{"formula": "Ge(100) slab with H surface coverage of 6.3 atoms per square nanometre, built from the bare p(2×2) surface with buckled dimers", "case": "lateral cell area of 1.28 nm²", "xc": "rev-vdW-DF2//r2SCAN+rVV10", "remark": "r2SCAN+rVV10 missed its lab check on level shifts", "change in vacuum level on surface modification, aligned to the potential in the slab interior [eV]": -0.07}
{"formula": "Si0.5Ge0.5(100)-(2×1), each dimer atom carrying one H, after 1.6 HF per nm² have adsorbed", "case": "lateral cell area of 1.23 nm²", "xc": "r2SCAN+rVV10", "remark": "a rebuilt layer, which a real surface needn't reach; one random arrangement of the alloy; this method missed its lab check on level shifts", "change in vacuum level on surface modification, aligned to the potential in the slab interior [eV]": 0.20}
{"formula": "initially bare bixbyite-type In2O3(111) after O → 2 F exchange at 6.8 O sites per nm²", "case": "lateral cell area of 1.78 nm²", "xc": "r2SCAN+rVV10", "remark": "a rebuilt layer, which a real surface needn't reach", "change in vacuum level on surface modification, aligned to the potential in the slab interior [eV]": 0.81}
{"formula": "rearranged OH-terminated amorphous InGaZnO4 with 0.9 OH/nm² replaced by Cl", "case": "lateral cell area of 1.16 nm²", "xc": "RPBE//r2SCAN+rVV10", "remark": "one patch of a glass that a learned potential made", "change in vacuum level on surface modification, aligned to the potential in the slab interior [eV]": 0.50}
{"formula": "otherwise bare amorphous Al2O3 slab carrying 9.9 adsorbed HCl per nm²", "case": "lateral cell area of 1.11 nm²", "xc": "r2SCAN+rVV10", "remark": "a rebuilt layer, which a real surface needn't reach; one patch of a glass that a learned potential made", "change in vacuum level on surface modification, aligned to the potential in the slab interior [eV]": 1.50}
{"formula": "Si(100)-(2×1), with one Cl on each dimer atom, after replacing 0.8 Cl per nm² by F", "case": "1.18 nm² cell", "xc": "rev-vdW-DF2//r2SCAN+rVV10", "remark": "r2SCAN+rVV10 missed its lab check on level shifts", "change in vacuum level on surface modification, aligned to the potential in the slab interior [eV]": 0.05}
{"formula": "rearranged, fluorinated (10-10) surface of wurtzite ZnO with fluorine on it, after exchange of 1.5 oxygen atoms per square nanometer for 2 F each", "case": "lateral cell area of 1.34 nm²", "xc": "RPBE//r2SCAN+rVV10", "remark": "a rebuilt layer, which a real surface needn't reach", "change in vacuum level on surface modification, aligned to the potential in the slab interior [eV]": 0.26}
{"formula": "GaN(0001) (initially 0.75 ML OH + 0.25 ML H2O filling the Ga top sites) with 8.6 Cl atoms per nm² in place of OH", "case": "lateral cell area of 1.05 nm²", "xc": "r2SCAN+rVV10", "remark": "a rebuilt layer, which a real surface needn't reach; the polar slab has an unscreened field; the starting surface has a lower form", "change in vacuum level on surface modification, aligned to the potential in the slab interior [eV]": 1.14}
{"formula": "a rearranged form of amorphous HfO2 with F, after adsorbing 5.0 HF per nm²", "case": "1.20 nm² cell", "xc": "r2SCAN+rVV10", "remark": "a rebuilt layer, which a real surface needn't reach; one patch of a glass that a learned potential made", "change in vacuum level on surface modification, aligned to the potential in the slab interior [eV]": -0.09}
{"formula": "initially bare bixbyite Y2O3(111), after adsorbing 4.6 HF per nm²", "case": "1.94 nm² cell", "xc": "rev-vdW-DF2//r2SCAN+rVV10", "remark": "a rebuilt layer, which a real surface needn't reach", "change in vacuum level on surface modification, aligned to the potential in the slab interior [eV]": -1.35}
{"formula": "AlN(10-10), with one NH2 on each top Al and one H on each top N, after replacing 4.3 NH2 per nm² by Cl", "case": "lateral cell area of 0.93 nm²", "xc": "rev-vdW-DF2//r2SCAN+rVV10", "change in vacuum level on surface modification, aligned to the potential in the slab interior [eV]": 0.64}
{"formula": "rearranged OH-terminated amorphous SiO2 with 1.4 OH/nm² replaced by F", "case": "lateral cell area of 1.45 nm²", "xc": "HSE06//r2SCAN+rVV10", "remark": "one patch of a glass that a learned potential made", "change in vacuum level on surface modification, aligned to the potential in the slab interior [eV]": 0.39}
{"formula": "hydroxylated MgO(111), with 13.1 bridging OH per nm², after replacing 6.6 OH per nm² by Cl", "case": "0.92 nm² cell", "xc": "HSE06//r2SCAN+rVV10", "change in vacuum level on surface modification, aligned to the potential in the slab interior [eV]": 3.76}
{"formula": "O-adsorbed monolayer MoS2 at a coverage of 0.7 O nm⁻²", "case": "lateral cell area of 1.40 nm²", "xc": "HSE06//r2SCAN+rVV10", "change in vacuum level on surface modification, aligned to the potential in the slab interior [eV]": 0.30}
{"formula": "initially bare rutile SnO2(110), after adsorbing 2.3 HCl per nm²", "case": "1.29 nm² cell", "xc": "HSE06//r2SCAN+rVV10", "remark": "sensitive to the slab's thickness", "change in vacuum level on surface modification, aligned to the potential in the slab interior [eV]": 0.00}
{"formula": "bare InP(110) following hydrogen adsorption, 4.1 × 10¹⁴ cm⁻² H added", "case": "lateral cell area of 1.47 nm²", "xc": "HSE06//r2SCAN+rVV10", "remark": "r2SCAN+rVV10 missed its lab check on level shifts", "change in vacuum level on surface modification, aligned to the potential in the slab interior [eV]": -0.11}
{"formula": "4H-SiC(0001), with one H on each top Si atom, after adsorbing 4.1 H per nm²", "case": "lateral cell area of 0.98 nm²", "xc": "HSE06//r2SCAN+rVV10", "remark": "a rebuilt layer, which a real surface needn't reach; on the hexagonally stacked one of this polytype's two terraces; r2SCAN+rVV10 missed its lab check on level shifts", "change in vacuum level on surface modification, aligned to the potential in the slab interior [eV]": -0.47}
{"formula": "bare anatase TiO2(101) after fluorine-for-oxygen substitution (7.8 O nm⁻² replaced, F:O exchange ratio 2:1)", "case": "lateral cell area of 1.16 nm²", "xc": "r2SCAN+rVV10", "remark": "a rebuilt layer, which a real surface needn't reach", "change in vacuum level on surface modification, aligned to the potential in the slab interior [eV]": 1.84}
{"formula": "m-ZrO2(-111), clean before modification, with 10.5 O nm⁻² converted to 2 F each", "case": "lateral cell area of 1.33 nm²", "xc": "r2SCAN+rVV10", "remark": "a rebuilt layer, which a real surface needn't reach", "change in vacuum level on surface modification, aligned to the potential in the slab interior [eV]": 2.01}
{"formula": "Si3N4(0001) (β phase, starting termination 6.0 F/nm² and 6.0 NH/nm², then N → 3 F at 1.3 sites/nm²)", "case": "lateral cell area of 1.50 nm²", "xc": "HSE06//r2SCAN+rVV10", "remark": "a rebuilt layer, which a real surface needn't reach", "change in vacuum level on surface modification, aligned to the potential in the slab interior [eV]": 0.44}
{"formula": "hydroxylated β-Ga2O3(010) surface (5.8 terminal OH nm⁻², 5.8 bridging OH nm⁻²) after substitution of Br for 11.6 OH nm⁻²", "case": "lateral cell area of 1.37 nm²", "xc": "rev-vdW-DF2//r2SCAN+rVV10", "remark": "a rebuilt layer, which a real surface needn't reach", "change in vacuum level on surface modification, aligned to the potential in the slab interior [eV]": 1.41}